{"formula": "Cu9O2", "sg": "Immm", "case": "(001) surface, slab: large", "xc": "DFT-r2SCAN", "Ead of H using r²SCAN [eV]": -0.18, "Ead of O using r²SCAN [eV]": 1.97, "difference in adsorption energies (H minus O) at the r²SCAN level [eV]": -2.15}
{"formula": "epsilon-Cu3Sn", "sg": "Cmcm", "case": "(010) surface", "xc": "RPBE", "remark": "on (010), next to Cu and Sn, at a higher saddle than the lowest, with the bond at 1.66 Å", "RPBE transition-state energy for O2 dissociation [eV]": -0.03}
{"formula": "MoAl2", "sg": "Immm", "xc": "DFT-r2SCAN", "theoretical density [g cm⁻³]": 5.52, "decomposition energy (negative if stable) [meV/atom]": 177, "E_coh [eV/atom]": 4.46, "density of states at the Fermi level [per eV per atom]": 0.61}
{"formula": "LaB3O6", "sg": "R-3c, no. 167", "xc": "r²SCAN+rVV10", "formation energy from the elements [eV/atom]": -2.91}